As measured, NbO2F (Pm-3m) has a density of 4 g/cm³. When NbO2F in P-1, No. 2 is calculated with r²SCAN, the energy above hull is 95 meV/atom, the cohesive energy is 6.25 eV/atom and the density is 3.93 g/cm³.
We ran r2SCAN+rVV10 on C18H15N3O4 in P-1, No. 2 and found that its energy above hull is 252 meV/atom, its cohesive energy is 5.16 eV/atom and its density is 1.52 g/cm³.